polar orthorhombic (Pca21) Hf$_{0.5}$Zr$_{0.5}$O$_{2}$ with Ca on 3.12% of the cation sites and compensating vacancies on 1.56% of the O sites, (001) film at -1% biaxial strain, one quasi-random Zr16Hf15CaO63 cell, uniform polarization reversal through the tetragonal structure / r2SCAN+rVV10 / V$_{TS}$ per cation: 33.22 Å3 / calculated band gap E$_{g}$ (at the transition state): 4.4 eV
Gd,Nb:HfO$_{2}$, orthorhombic Pbcn, 3.12% Gd + 3.12% Nb on cation sites, stress-free, one quasi-random Hf30GdNbO64 cell / r2SCAN+rVV10 / cell volume normalized per cation site: 36.55 Å3
polar orthorhombic (Pca21) HfO$_{2}$ with Ni on 6.25% of the cation sites and compensating vacancies on 3.12% of the O sites, stress-free, one quasi-random Hf30Ni2O62 cell, lowest unconstrained path found for polarization reversal in 32 formula units / r2SCAN+rVV10 (remark: an electronic state is unsure) / V$_{TS}$ per cation: 33.24 Å3 / calculated band gap E$_{g}$ (at the transition state): 1.8 eV
polar orthorhombic (Pca21) ZrO2, (111) film at +1% biaxial strain / r2SCAN+rVV10 / cell volume normalized per cation site: 34.29 Å3 / ⟨δ$_{polar}$⟩ of the anions from fluorite sites: 0.278 Å / half the trace of the in-plane stress tensor (tensile positive): 3.4 GPa
Hf$_{0.5}$Zr$_{0.5}$O$_{2}$:Ce (Pca2₁, Ce on 6.25% of cation sites), (111) film at +1% biaxial strain, one quasi-random Hf15Zr15Ce2O64 cell, uniform polarization reversal with oxygen crossing the cation planes, through Pbcm / r2SCAN+rVV10 / V$_{TS}$ per cation: 33.77 Å3 / calculated band gap E$_{g}$ (at the transition state): 2.3 eV
Al$_{0.83}$Sc$_{0.17}$N in the NaCl (B1) structure containing 12.5% gadolinium on the metal sites, stress-free, one quasi-random Al34Sc8Gd6N48 cell / r2SCAN+rVV10 / cell volume normalized per cation site: 19.83 Å3
polar orthorhombic HfO$_{2}$ whose cation sites are 3.12% La and 3.12% Gd, with 1.56% of the O sites vacant to compensate, stress-free, one quasi-random Hf30LaGdO63 cell / r2SCAN+rVV10 / cell volume normalized per cation site: 33.60 Å3 / ⟨δ$_{polar}$⟩ of the anions from fluorite sites: 0.282 Å
layered hexagonal (held flat) AlN with Lu on 33.3% of the cation sites, clamped to the wurtzite phase's (0001) plane at +1% biaxial strain, one quasi-random Al32Lu16N48 cell / r2SCAN+rVV10 / cell volume normalized per cation site: 22.44 Å3 / c-to-a ratio: 1.385 / half the trace of the in-plane stress tensor (tensile positive): -17.7 GPa
zinc blende Al0.83Sc0.17N with Y on 8.33% of the cation sites, stress-free, one quasi-random Al36Sc8Y4N48 cell / r2SCAN+rVV10 / cell volume normalized per cation site: 23.08 Å3
layered hexagonal (held flat) AlN with Mg on 16.7% of the cation sites and Ta on 8.33% of the cation sites, clamped to the wurtzite phase's (0001) plane at +1% biaxial strain, one quasi-random Al36Mg8Ta4N48 cell / r2SCAN+rVV10 / cell volume normalized per cation site: 19.56 Å3 / c-to-a ratio: 1.364 / half the trace of the in-plane stress tensor (tensile positive): -23.9 GPa
wurtzite-type GaN with beryllium substituted on 8.33% and tin on 8.33% of the cation sites, stress-free, one quasi-random Ga40Be4Sn4N48 cell / r2SCAN+rVV10 / cell volume normalized per cation site: 22.58 Å3 / c-to-a ratio: 1.626 / mean wurtzite u value: 0.3772
Sc-doped wurtzite AlN with Sc on 29.2% of cation sites, stress-free, one quasi-random Al34Sc14N48 cell, uniform polarization reversal through the layered hexagonal structure / r2SCAN+rVV10 / V$_{TS}$ per cation: 21.67 Å3 / axial ratio c/a of the saddle-point configuration: 1.293 / calculated band gap E$_{g}$ (at the transition state): 2.1 eV
zinc blende Zn0.67Mg0.33O with Ge on 2.08% of the cation sites and compensating vacancies on 2.08% of the cation sites, stress-free, one quasi-random Zn30Mg16GeO48 cell / r2SCAN+rVV10 / cell volume normalized per cation site: 23.45 Å3
antipolar orthorhombic Pbca ZrO$_{2}$ with a magnesium cation fraction of 3.12% and a compensating oxygen-vacancy concentration of 1.56% of O sites, stress-free, one quasi-random Zr31MgO63 cell / r2SCAN+rVV10 / cell volume normalized per cation site: 33.65 Å3
charge-compensated Mg-doped HfO$_{2}$, space group Pbcn (No. 60), 3.12% cation-site doping, 1.56% of O sites vacant, clamped to the polar phase's (001) plane at -3% biaxial strain, in its own lowest orientation, one quasi-random Hf31MgO63 cell / r2SCAN+rVV10 / cell volume normalized per cation site: 35.65 Å3 / half the trace of the in-plane stress tensor (tensile positive): -6.5 GPa
wurtzite-type GaN with magnesium substituted on 8.33% and titanium on 8.33% of the cation sites, stress-free, one quasi-random Ga40Mg4Ti4N48 cell, uniform polarization reversal through the layered hexagonal structure / r2SCAN+rVV10 / V$_{TS}$ per cation: 22.23 Å3 / axial ratio c/a of the saddle-point configuration: 1.380 / calculated band gap E$_{g}$ (at the transition state): 1.8 eV